[r²SCAN] largely disordered PtSc on amorphous ZrO2 with 4.5 O/nm² between them (remark: a learned potential made the glass): vacuum work function of the separated metal slab = 3.829 eV
[r²SCAN] crystalline Ti3ZrC4 gate on a-HfSiO4 (remark: a learned potential made the glass): vacuum work function of the separated metal slab = 4.205 eV, unrelaxed interfacial separation energy per unit area = 1.125 J m⁻²
[r²SCAN] crystalline Nb3Mo on amorphous HfO2 (remark: a learned potential made the glass): vacuum work function of the separated metal slab = 4.461 eV, unrelaxed interfacial separation energy per unit area = 2.743 J m⁻²
[r²SCAN] crystalline MoNbC2 gate on a-HfO2 (remark: a learned potential made the glass): vacuum work function of the separated metal slab = 3.888 eV, unrelaxed interfacial separation energy per unit area = 1.422 J m⁻²
[r²SCAN] largely disordered VZr on amorphous Al2O3 with 7 O/nm² between them (remark: a learned potential made the glass): vacuum work function of the separated metal slab = 3.844 eV
[r²SCAN] crystalline CrIr gate on a-HfO2, with 7 O/nm² at the interface (remark: a learned potential made the glass): vacuum work function of the separated metal slab = 6.013 eV, unrelaxed interfacial separation energy per unit area = 2.413 J m⁻²
[r²SCAN] crystalline Ni3Al gate on a-Al2O3 (remark: a learned potential made the glass): vacuum work function of the separated metal slab = 4.801 eV, unrelaxed interfacial separation energy per unit area = 1.617 J m⁻²
[r²SCAN] crystalline Zr3TaN4 gate on a-ZrO2, with 7 O/nm² at the interface (remark: a learned potential made the glass): vacuum work function of the separated metal slab = 5.187 eV
[r²SCAN] crystalline Ru3Pt on amorphous ZrO2 with 4.5 O/nm² between them (remark: a learned potential made the glass): vacuum work function of the separated metal slab = 6.077 eV, unrelaxed interfacial separation energy per unit area = 1.936 J m⁻²
[r²SCAN] crystalline Zr3AlN4 on amorphous HfO2 (remark: a learned potential made the glass): vacuum work function of the separated metal slab = 4.619 eV, unrelaxed interfacial separation energy per unit area = 2.123 J m⁻²
[r²SCAN] Ga3Ta on amorphous HfSiO4 (remark: a learned potential made the glass): vacuum work function of the separated metal slab = 4.353 eV, unrelaxed interfacial separation energy per unit area = 0.367 J m⁻²
[r²SCAN] Pt3Cu on amorphous HfO2 (remark: a learned potential made the glass): vacuum work function of the separated metal slab = 4.978 eV, unrelaxed interfacial separation energy per unit area = 1.698 J m⁻²
[r²SCAN] crystalline MoWN2 gate on a-ZrO2, with 4.5 O/nm² at the interface (remark: a learned potential made the glass): vacuum work function of the separated metal slab = 5.848 eV
[r²SCAN] W3Cr gate on a-HfSiO4 (remark: a learned potential made the glass): vacuum work function of the separated metal slab = 4.146 eV, unrelaxed interfacial separation energy per unit area = 1.927 J m⁻²
[r²SCAN] Nb3La gate on a-ZrO2 (remark: a learned potential made the glass): vacuum work function of the separated metal slab = 2.798 eV, unrelaxed interfacial separation energy per unit area = 2.935 J m⁻²
[r²SCAN] crystalline HfNbC2 gate on a-HfO2, with 4.5 O/nm² at the interface (remark: a learned potential made the glass): vacuum work function of the separated metal slab = 5.049 eV
[r²SCAN] crystalline Cr on amorphous HfO2 with 7 O/nm² between them (remark: a learned potential made the glass): vacuum work function of the separated metal slab = 5.616 eV, unrelaxed interfacial separation energy per unit area = 2.043 J m⁻²
[r²SCAN] Fe3Mo on amorphous Al2O3 (remark: a learned potential made the glass): vacuum work function of the separated metal slab = 4.046 eV, unrelaxed interfacial separation energy per unit area = 2.214 J m⁻²
[r²SCAN] largely disordered HfRu on amorphous ZrO2 with 2 O/nm² between them (remark: a learned potential made the glass): vacuum work function of the separated metal slab = 3.978 eV, unrelaxed interfacial separation energy per unit area = 4.445 J m⁻²
[r²SCAN] crystalline W3VC4 gate on a-ZrO2, with 2 O/nm² at the interface (remark: a learned potential made the glass): vacuum work function of the separated metal slab = 5.318 eV, unrelaxed interfacial separation energy per unit area = 2.923 J m⁻²
[r²SCAN] crystalline HfC gate on a-HfO2, with 4.5 O/nm² at the interface (remark: a learned potential made the glass): vacuum work function of the separated metal slab = 4.892 eV
[r²SCAN] Ta3Os gate on a-Al2O3 (remark: a learned potential made the glass): vacuum work function of the separated metal slab = 3.920 eV, unrelaxed interfacial separation energy per unit area = 3.051 J m⁻²
[r²SCAN] crystalline W3Tc gate on a-Al2O3, with 4.5 O/nm² at the interface (remark: a learned potential made the glass): vacuum work function of the separated metal slab = 5.287 eV, unrelaxed interfacial separation energy per unit area = 2.355 J m⁻²
[r²SCAN] Au3Al gate on a-Al2O3 (remark: a learned potential made the glass): vacuum work function of the separated metal slab = 4.540 eV, unrelaxed interfacial separation energy per unit area = 1.215 J m⁻²